DFT results

Task: estimate the detailed balance with unit sticking on optB88-vdW//rev-vdW-DF2 result for WOCl4 adsorbed on W(110) (remark: the same calculation in rev-vdW-DF2 missed its lab check on binding energies; some starts fell apart, so it may be short-lived).
Answer: log10 of the desorption rate constant in s⁻¹ at 200 °C -30.9, log10 of the desorption rate constant in s⁻¹ at 300 °C -22.5 and log10 of the desorption rate constant in s⁻¹ at 400 °C -16.5

Q: What does RPBE + transition-state theory with r2SCAN vibrations give for Rh2Si [Pnma] (0.2 at.% excess Si) (remark: the same calculation in r2SCAN missed its lab check on diffusion in compounds; a lower path may exist)?
A: The activation energy for net-transport (non-tracer) diffusion of whole formula units along the b axis at 300 °C is 1.19 eV, the log10 of the mass-transport (not tracer) diffusion coefficient of whole formula units in cm²/s at 100 °C along the b axis is -22.2, the log10 of the mass-transport (not tracer) diffusion coefficient of whole formula units in cm²/s at 300 °C along the b axis is -16.6 and the log10 of the mass-transport (not tracer) diffusion coefficient of whole formula units in cm²/s at 400 °C along the b axis is -15.0.

Task: estimate the r2SCAN+rVV10 result for the reaction WF6 → WF5* + F* at a full inhibitor layer of acetylacetone (enol) (bound by Hacac + NH2* → C5H7O2* + NH3; 3.4 per nm²), less one molecule per cell, on NH2/NH-terminated amorphous Si3N4 (4.3 NH2/nm², 4.3 NH/nm²) (1.16 nm² cell) (remark: not checked against measurements; a product has no bond to the surface, and might desorb; a surface atom is drawn up, over an unknown barrier; its edge-sharing tetrahedra may be unusually reactive; one patch of a glass that a learned potential made; the slab has a lower form).
Answer: reaction energy from the separated reactants to the adsorbed products -1.20 eV

Task: estimate the r2SCAN result for an In atom (with a share of the trapped electrons; neighbours O at 2.23, 2.23, 2.23 and 2.25 Å; nearest metal Zn at 2.68 Å; 2.15 Å from the defect) at an O vacancy holding one H (charge -1; as H on metal; the missing O was bonded to 2 In and 2 Zn; nearest metals Zn at 1.5 Å, In at 2.1 Å, In at 2.2 Å, Zn at 2.4 Å and In at 3.4 Å) in non-crystalline In–Ga–Zn oxide with [In]:[Ga]:[Zn] = 2:1:1 (remark: not checked against measurements; a learned potential made the glass; it may ionize in a larger cell; metals trap two of the electrons, and in HSE06 such forms are almost never as stable as charge +1; without the cell's charged background, about 0.2 eV higher per unit of positive charge; with the core hole its sign may differ).
Answer: initial-state chemical shift of the In 1s binding energy from its mean in the defect-free film 0.26 eV and ΔE_B(In 1s, initial state) with respect to the same site in the defect-free cell 0.22 eV

Q: What does rev-vdW-DF2//r2SCAN+rVV10 give for thiophene adsorbed on α-cristobalite SiO2(101) with 4.9 single silanols per nm² (coverage 0.61 per nm², intact) (remark: the same calculation in r2SCAN+rVV10 missed its lab check)?
A: The adsorption energy (negative if bound) is -0.47 eV.

Q: What does harmonic transition-state theory on RPBE//rev-vdW-DF2 give for the reaction Ru(CH3)(Cp)* → Ru(Cp)* + CH3* on Ru(0001) (remark: no saddle, as the path falls straight to the products)?
A: The log10 of the forward rate coefficient in s⁻¹ at 200 °C is 12.2, the log10 of the forward rate coefficient in s⁻¹ at 300 °C is 12.2, the log10 of the forward rate coefficient in s⁻¹ at 400 °C is 12.1 and the log₁₀(k_−1/s⁻¹), reverse step, per site with θ = 1 for each reacting adsorbate, T = 300 °C is 4.2.

Task: estimate the harmonic transition-state theory on RPBE//rev-vdW-DF2 result for the surface reaction CHNC(CH3)NC_ads → CH3CNCH_ads + CN_ads over Ir(111).
Answer: log10 of the forward rate coefficient in s⁻¹ at 200 °C -5.7, log10 of the forward rate coefficient in s⁻¹ at 300 °C -2.4, log10 of the forward rate coefficient in s⁻¹ at 400 °C -0.1 and log₁₀(k_−1/s⁻¹), reverse step, per site with θ = 1 for each reacting adsorbate, T = 300 °C 5.9

Q: What does PBE0-D3(BJ) give for gaseous [Mo(NEtMe)4]2?
A: The dipole moment μ is 0.23 D, the HOMO energy level is -3.93 eV, the computed HOMO–LUMO gap is 3.57 eV, the zero-point vibrational correction is 2317.3 kJ/mol, the S°(298 K) is 1202 J/(mol K) and the harmonic wavenumber of the most intense infrared absorption is 2978 cm-1.

Q: What does r2SCAN give for an In atom (bonded to 6 O; 3.75 Å from the defect) at an O vacancy holding two H (charge +2; as one H on metal and a hydroxyl; the missing O was bonded to 2 In, 1 Ga and 1 Zn; nearest metals In at 2.1 Å, Zn at 2.2 Å, In at 2.2 Å, Ga at 2.4 Å and Ga at 3.7 Å) in amorphous In-Ga-Zn oxide (In:Ga:Zn = 10:1:1) (remark: such values missed their lab check, which had only other elements; a learned potential made the glass)?
A: The ¹¹⁵In quadrupolar coupling constant C_Q is 239 MHz and the electric field gradient asymmetry parameter is 0.76.

Task: estimate the HSE06 on r2SCAN geometries result for an O atom (neighbours Zn at 1.91 Å (which has 4 O), Zn at 1.94 Å (4 O), Zn at 1.95 Å (3 O), Zn at 2.09 Å (4 O); 3.51 Å from the defect) at an O vacancy (charge +1; the missing O was bonded to 4 Zn; nearest metals Zn at 1.9 Å, Zn at 2.1 Å, Zn at 2.3 Å, Zn at 3.1 Å and In at 3.5 Å) in amorphous In-Ga-Zn oxide (In:Ga:Zn = 1:1:4) (remark: not checked against measurements; a learned potential made the glass; this form is never the stable one in HSE06).
Answer: isotropic component of the ¹⁷O hyperfine tensor -32.3 MHz, oxygen-17 principal hyperfine parameter A of smallest magnitude -24.9 MHz, principal ¹⁷O hyperfine coupling constant of intermediate magnitude -25.1 MHz and oxygen-17 principal hyperfine parameter A of largest magnitude -46.9 MHz

Q: What does r2SCAN give for interstitial O near the a-HfO2/a-InGaZn4O7 interface (7.1 Å into the amorphous InGaZn4O7 from interface 1, bonded to 1 In + 1 O + 1 Zn at charge 0, bonded to 1 Ga + 1 In + 1 Zn at charge -2) (remark: one site in one model; the glass itself may hold the carrier; the defect moves or rebonds away from this site; not converged with the cell's size; the same calculation in HSE06 missed its lab check)?
A: The (0/-2) charge transition level above the VBM of amorphous InGaZn4O7 is 0.70 eV.

Task: estimate the r2SCAN+rVV10 result for C2H4 adsorbed on bare α-Al2O3(0001) (coverage 0.73 per nm², intact).
Answer: shortest bond length between an C atom of the adsorbate and an Al atom of the surface 2.39 angstrom, maximum adsorption-induced C–C bond length change 0.015 angstrom and largest adsorption-induced change in C-H bond length 0.004 angstrom

Q: What does transition-state theory on r2SCAN+rVV10 (no better than guessing on published processes) give for the initial uptake of dichlorobis(cyclopentadienyl)hafnium with no inhibitor on bare Mo(110) vs. a-SiO2 (4.1 OH/nm²) (precursor at 10 Pa) (remark: this method missed its lab check on sticking probabilities; first steps on ideal surfaces, not a film's selectivity; one patch of a glass that a learned potential made; the reference surface relaxed to a lower form; the slab has a lower form; this approach missed its lab check on selectivity; uptake on Mo(110) may be too high; uptake on SiO2 may be too low)?
A: The log10 of the relative uptake rate on Mo(110) versus SiO2 at 250 °C is 3.0 and the log10 of the relative uptake rate on Mo(110) versus SiO2 at 350 °C is 3.6.

Q: What does PBEsol give for polar orthorhombic (Pca21) ZrO2 with N on 3.12% of the anion sites and F on 3.12% of the anion sites (stress-free, Zr32O60N2F2 cell, single domain, axis 1 the long one and 3 along the polarization as counted from fluorite) (remark: not checked against measurements)?
A: The d33 is -1.7 pm/V, the d31 is -2.3 pm/V, the d32 is -2.9 pm/V, the d15 is -3.2 pm/V, the d24 is 8.8 pm/V and the effective thin-film piezoelectric constant d33,f, clamped in plane, along c is -3.35 pm/V.

Task: estimate the transition-state theory on rev-vdW-DF2//r2SCAN+rVV10 result for the reaction SiH3Cl(g) → SiH3* + Cl* (dissociative adsorption) at neighbouring atoms of two dimers in one row (bare Ge and bare Ge) on H-terminated Si(001)-(2×1) except at the reaction site (2.36 nm² cell) (remark: r2SCAN+rVV10 missed its lab check on barriers).
Answer: base-10 logarithm of the per-site rate (s⁻¹, per free site) of barrier crossing from the gas at 1 Torr and 400 °C 4.4, base-10 logarithm of the per-site rate (s⁻¹, per free site) of barrier crossing from the gas at 1 Torr and 600 °C 3.9, base-10 logarithm of the per-site rate (s⁻¹, per free site) of barrier crossing from the gas at 1 Torr and 800 °C 3.6, base-10 logarithm of the per-site rate (s⁻¹, per free site) of barrier crossing from the gas at 1 Torr and 1000 °C 3.4, log k (base 10, s⁻¹) referenced to the adsorbed state, T = 400 °C 11.0 and log k (base 10, s⁻¹) referenced to the adsorbed state, T = 600 °C 11.1

Task: estimate the r2SCAN+rVV10 result for wurtzite GaN with Er on 4.17% of the cation sites (stress-free, one quasi-random Ga46Er2N48 cell).
Answer: mean atomic charge of Ga from Bader analysis 1.66 e, mean atomic charge of Er from Bader analysis 1.93 e and mean atomic charge of N from Bader analysis -1.67 e